DFT results

DFT-PBEsol run on β-tridymite SiO2 (P63/mmc) finished: lowest optical phonon at the zone centre (negative if imaginary) = -80.56 cm⁻¹
Tersoff (force field) run on GeSi3 (P3m1), +1.5% biaxial strain in the (0001) plane finished: lowest optical phonon at the zone centre (negative if imaginary) = 140.6 cm⁻¹
DFT-r2SCAN run on ferroelectric caesium dihydrogen phosphate, -2.4% (001) biaxial strain, out-of-plane dimension fixed finished: lowest optical phonon at the zone centre (negative if imaginary) = 47.91 cm⁻¹, mean electronic relative permittivity = 2.375, long-wavelength refractive index (mean over directions) = 1.541 [observed: unstrained CsH2PO4 (P21/m): refractive index 1.524 (at 589 nm, greatest principal value, optical microscopy)]
DFT-PBEsol run on ordered Cd0.5Hg0.5Te (#156), -3% strain applied along the [11-20] axis finished: lowest optical phonon at the zone centre (negative if imaginary) = 22.04 cm⁻¹
RPBE+D3 run on wurtzite aluminium antimonide (#186), -2.25% [0001] uniaxial strain, lateral dimensions fixed finished: lowest optical phonon at the zone centre (negative if imaginary) = 42.15 cm⁻¹
MACE-MPA-0 (machine-learned potential) run on LiHTaNbO6 (#146) finished: lowest optical phonon at the zone centre (negative if imaginary) = -1441 cm⁻¹
PET-MAD-S 1.6 (machine-learned potential) run on beta-tellurium(VI) oxide, under 10 GPa finished: lowest optical phonon at the zone centre (negative if imaginary) = 233.0 cm⁻¹
DFT-PBE run on divanadium hydride (#21) finished: lowest optical phonon at the zone centre (negative if imaginary) = 202.9 cm⁻¹
RPBE run on cubic lead(II) zirconate (#221) finished: lowest optical phonon at the zone centre (negative if imaginary) = -111.1 cm⁻¹
PET-MAD-S 1.6 (machine-learned potential) run on ordered Sn0.25Si0.75 (#160), at the lattice parameters of GeSi3 finished: lowest optical phonon at the zone centre (negative if imaginary) = 50.90 cm⁻¹
vdW-DF2 run on NbWS4 (P-6m2) finished: lowest optical phonon at the zone centre (negative if imaginary) = 14.90 cm⁻¹
PET-OMAD-S+D3(BJ) (machine-learned potential) run on ordered In0.5Ga0.5Te (#164) finished: lowest optical phonon at the zone centre (negative if imaginary) = 22.19 cm⁻¹
DFT-PBEsol run on 4H-carborundum, sheared by +2.4% between the [11-20] and [1-100] axes finished: lowest optical phonon at the zone centre (negative if imaginary) = 186.5 cm⁻¹, mean electronic relative permittivity = 7.216, long-wavelength refractive index (mean over directions) = 2.686 [observed: unstrained SiC (4H, P63mc): electronic permittivity 6.78 (along c), refractive index 2.712]
SevenNet-0 (machine-learned potential) run on Ba2AlTaO6 (Fm-3m) finished: lowest optical phonon at the zone centre (negative if imaginary) = 125.8 cm⁻¹
DFT-PBEsol run on TiSnBa2O6 (#225), under 3 GPa finished: lowest optical phonon at the zone centre (negative if imaginary) = 128.2 cm⁻¹, mean electronic relative permittivity = 5.296
PET-MAD-S 1.6 (machine-learned potential) run on copper indium selenide (#156) finished: lowest optical phonon at the zone centre (negative if imaginary) = 32.77 cm⁻¹
DFT-PBE run on AlIrRuTi (#99), +1% strain applied along the [110] axis finished: lowest optical phonon at the zone centre (negative if imaginary) = 134.4 cm⁻¹
PBE+D3(BJ) run on TiPtS2Se2 (P2/m) finished: lowest optical phonon at the zone centre (negative if imaginary) = -205.3 cm⁻¹
PET-MAD-S 1.6 (machine-learned potential) run on GaPd2Li (#225), at the lattice parameters of LiPd2Sn finished: lowest optical phonon at the zone centre (negative if imaginary) = 88.50 cm⁻¹
DFT-PBE run on 2H-silver indium oxide, -3% (0001) biaxial strain, out-of-plane dimension fixed finished: lowest optical phonon at the zone centre (negative if imaginary) = 18.03 cm⁻¹
RPBE run on zirconium silicon sulfide (#129), (110)-plane biaxial strain: +1.6% finished: lowest optical phonon at the zone centre (negative if imaginary) = 122.8 cm⁻¹
PET-OMat-S (machine-learned potential) run on V2FeNiS2 (Pm) finished: lowest optical phonon at the zone centre (negative if imaginary) = 121.5 cm⁻¹
PET-OMAD-S (machine-learned potential) run on ordered CsCl0.5Br0.5 (#123), (001)-plane biaxial strain: +2.4% finished: lowest optical phonon at the zone centre (negative if imaginary) = 30.33 cm⁻¹
DFT-PBEsol run on TaScMg2O6 (#123) finished: lowest optical phonon at the zone centre (negative if imaginary) = -258.4 cm⁻¹
SevenNet-l3i5 (machine-learned potential) run on WSeTe, nanosheet finished: lowest optical phonon at the zone centre (negative if imaginary) = 94.70 cm⁻¹
PET-OMAD-S (machine-learned potential) run on SiGe5 (I-4m2), at 4.5 GPa finished: lowest optical phonon at the zone centre (negative if imaginary) = 68.35 cm⁻¹
PET-OMat-S (machine-learned potential) run on ordered Ga0.5Al0.5P (#160) finished: lowest optical phonon at the zone centre (negative if imaginary) = 92.42 cm⁻¹
MACE-MPA-0 (machine-learned potential) run on Ni3RuSi4 (#6) finished: lowest optical phonon at the zone centre (negative if imaginary) = 128.3 cm⁻¹
SevenNet-l3i5+D3(BJ) (machine-learned potential) run on magnesium diiodide (#166), (0001)-plane biaxial strain: -0.8% finished: lowest optical phonon at the zone centre (negative if imaginary) = 58.40 cm⁻¹
GFN1-xTB (tight binding) run on GeSi2 (#74) finished: lowest optical phonon at the zone centre (negative if imaginary) = 87.42 cm⁻¹
DFT-PBEsol run on InSc2N3 (#164), +2% (10-10) biaxial strain, out-of-plane dimension fixed finished: lowest optical phonon at the zone centre (negative if imaginary) = 68.86 cm⁻¹, mean electronic relative permittivity = 9.875, long-wavelength refractive index (mean over directions) = 3.143
optB88-vdW run on t-tellurium, sheared by +3% between the [1-100] and [0001] axes finished: lowest optical phonon at the zone centre (negative if imaginary) = 59.64 cm⁻¹